DFT results

fragmentation of an adsorbed star-shaped C4 cluster into adsorbed CCC and a carbon adatom on molybdenum (321), star-C4: three bare carbon atoms around a fourth
functional: harmonic transition-state theory on r2SCAN+rVV10//rev-vdW-DF2
remark: the same calculation in rev-vdW-DF2 missed its lab check on barriers
decadic logarithm of the forward rate coefficient in s⁻¹ at 200 °C: 10.6
decadic logarithm of the forward rate coefficient in s⁻¹ at 300 °C: 11.1
decadic logarithm of the forward rate coefficient in s⁻¹ at 400 °C: 11.4
log10 k_b (s⁻¹ per site, unit coverages) at 300 °C: -1.5

hydroxylated α-Al2O3(0001), with 15.3 bridging OH per nm², Si atom (in C4H12NSi; bonded to 2 H and N, and to O of the surface) of the adsorbed product of the step O-H* + SiH2(NHtBu)2 → O-SiH2(NHtBu)* + tBuNH2, coverage 0.73 per nm²
functional: HSE06 ΔSCF on r2SCAN+rVV10 geometries
remark: not checked against measurements; the product may have lower forms
core-level Si 2p3/2 binding-energy shift (relative to Si bonded to 2 H and 2 N in gaseous SiH2(NHtBu)2): -0.72 eV

Ta(HI)(NH)/ε-TaN(10-11) (N-terminated surface)
functional: optB88-vdW//rev-vdW-DF2
remark: the same calculation in rev-vdW-DF2 missed its lab check
E_form using solid Ta and HI, NH3 and H2 gases as references: -1.64 eV

diamond cubic Si (Fd-3m), B on Si's site next to Zn on Si's site, charge -1, C3v symmetry, local vibrational mode: the only one, 2-fold degenerate
functional: r2SCAN
kinetic energy distribution (KED) fraction for the B atom in the defect: 0.78
kinetic energy fraction of the mode localized on a Si neighbor at 2.03 Å from the defect B: 0.07
greater of the fractional contributions to the mode kinetic energy from the 2 Si neighbours 2.04 Å away from the B of the defect: 0.07
fraction of the mode's kinetic energy on a Si atom 2.04 Å from the defect's B atom (smaller fraction of 2 such atoms): 0.07

NH2/NH-terminated amorphous Si3N4 (4.3 NH2/nm², 4.3 NH/nm²), MoO2Cl2 adsorbed on a full inhibitor layer of methanesulfonic acid (bound by MeSO3H + NH2* → CH3SO3* + NH3; 3.4 per nm²), 1.16 nm² surface unit cell
functional: transition-state theory on r2SCAN+rVV10
remark: not checked against measurements; one patch of a glass that a learned potential made; the slab has a lower form; with estimated vibrations
Arrhenius desorption activation energy of the intact molecule at 400 °C: 0.80 eV
log10 of the frequency factor for molecular desorption in s⁻¹ at 400 °C: 17.8
250 °C rate constant for desorption as the intact molecule, as log10(k/s⁻¹): 10.0
400 °C rate constant for desorption as the intact molecule, as log10(k/s⁻¹): 11.8
550 °C rate constant for desorption as the intact molecule, as log10(k/s⁻¹): 12.9

wurtzite AlN with B on 8.33% of the cation sites, (0001) film at -2% biaxial strain, one quasi-random Al44B4N48 cell
functional: r2SCAN+rVV10
remark: not checked against measurements
a lattice parameter: 3.000 angstrom
c: 4.960 angstrom

silanol-terminated SiO2 (α-cristobalite, (101) face) with 4.9 single ≡Si–OH sites per nm², N atom (in C6H21HfN3O4Ta; bonded to 2 C and Hf; one of 3 alike) of the adsorbed product of the step Ta-O-H* + Hf(NMe2)4 → Ta-O-Hf(NMe2)3* + HNMe2 (earlier: TaCl5 binds at O-H and loses Cl as HCl, then H2O replaces the grafted group's Cl with OH, releasing HCl (four times)), areal coverage of 0.61 per square nanometer
functional: PBEsol ΔSCF on r2SCAN+rVV10 geometries
remark: not checked against measurements; the product may have lower forms
N 1s BE shift from N attached to 2 C and one Hf in TDMAHf vapor: 0.12 eV

amorphous InGaZnO4, Zn atom (bonded to 4 O; 3.66 Å from the defect) at an O vacancy (charge 0; the missing O was bonded to 3 In and 1 Ga; nearest metals In at 1.5 Å, In at 2.1 Å, Ga at 2.5 Å, In at 2.8 Å and Ga at 3.5 Å)
functional: r2SCAN
remark: not checked against measurements; a learned potential made the glass; with the core hole its sign may differ
initial-state chemical shift of the Zn 1s binding energy from its mean in the defect-free film: 0.31 eV
initial-state ΔBE(Zn 1s) vs. the same atom without the defect: 0.10 eV